DFT-LDA run on SrAg6F8 (space group R-3) finished: electron effective mass m* = 0.56 mₑ